Simulation summary

Task: estimate the r2SCAN meta-GGA result for GdMoO5 (space group P2_1/c) (remark: the magnetic order is undecided).
Answer: net magnetization 0.00 μ_B/atom

Q: What does r2SCAN meta-GGA give for MgTa2N4 (space group Fd-3m)?
A: The net magnetization is 0.00 μ_B/atom.

Q: What does r2SCAN meta-GGA give for Co3Ni2PdCu4 (space group P4/mmm) (remark: the magnetic order is undecided)?
A: The net magnetization is 0.00 μ_B/atom.

Task: estimate the r2SCAN+rVV10 result for Ni3Te8V5 (space group Pm) (remark: the magnetic order is undecided).
Answer: net magnetization 0.06 μ_B/atom

Q: What does r2SCAN meta-GGA give for GaMo3O6 (space group P-1)?
A: The net magnetization is 0.00 μ_B/atom.

Task: estimate the r2SCAN meta-GGA result for SrSn2O5 (space group Cmmm).
Answer: net magnetization 0.00 μ_B/atom

Q: What does r2SCAN+U+rVV10 give for BiCoGaO6 (space group P-31c)?
A: The net magnetization is 0.00 μ_B/atom.

Q: What does r2SCAN+rVV10 give for OS3V2 (space group C2/m) (remark: the magnetic order is undecided)?
A: The net magnetization is 0.34 μ_B/atom.

Task: estimate the r2SCAN meta-GGA result for AlCs4CuTe4 (space group I222).
Answer: net magnetization 0.00 μ_B/atom

Task: estimate the HSE06 hybrid DFT result for Cu2Ge3O8 (space group C2/m) (remark: the magnetic order is undecided).
Answer: net magnetization 0.00 μ_B/atom

Q: What does r2SCAN+U give for Cu2Co3O5 (space group C2/m)?
A: The net magnetization is 0.00 μ_B/atom.

Task: estimate the r2SCAN meta-GGA result for InO2Ta (space group P-1).
Answer: net magnetization 0.00 μ_B/atom

Task: estimate the r2SCAN+rVV10 result for Ge2S4F (space group C2221).
Answer: net magnetization 0.00 μ_B/atom

Task: estimate the r2SCAN meta-GGA result for Al2MoO6 (space group Pbcn).
Answer: net magnetization 0.00 μ_B/atom

Task: estimate the r2SCAN meta-GGA result for TiNb3S6 (space group P6322).
Answer: net magnetization 0.00 μ_B/atom

Task: estimate the r2SCAN meta-GGA result for Ba2O6Ru (space group Cm).
Answer: net magnetization 0.34 μ_B/atom